When In2PAs (P-4m2) is calculated with DFT-r2SCAN, the computed VBM–CBM gap is 0.52 eV.